As dangling-bond defect (backbonds to one As, one Ga and one In) with the dangling-bond As exchanged for Se, near the interface of Al₂O₃ on As-terminated In₀.₅Ga₀.₅As(001), 0.9 Å beneath the top (001) surface of In₀.₅Ga₀.₅As, As-terminated, in contact with Al₂O₃, interface 1; hybrid DFT (HSE06) (remark: one site in one model; includes a wider rearrangement of the stack; this method missed its lab check); (0/-2) charge transition level above the VBM of In₀.₅Ga₀.₅As 0.46 eV
In substituting for P near the pseudomorphic In₀.₅Ga₀.₅As/InP(001) interface, in InP, 5.2 Å from interface 1, bonded to 4 In atoms; TASK (remark: one site in one model; the same calculation in HSE06 missed its lab check); (+1/0) charge transition level above the VBM of In₀.₅Ga₀.₅As 0.08 eV; (0/-1) charge transition level above the VBM of In₀.₅Ga₀.₅As 0.43 eV
As-vacancy defect near the interface of pseudomorphically strained In₀.₅Al₀.₅As on In₀.₅Ga₀.₅As(001), d_int = 2.2 Å in In₀.₅Al₀.₅As (interface #1), 1NN shell: 2 Al, 2 In; HISS (remark: one site in one model; one charge is only metastable; includes a wider rearrangement of the stack; the same calculation in HSE06 missed its lab check); (-1/-2) charge transition level above the VBM of In₀.₅Ga₀.₅As 1.46 eV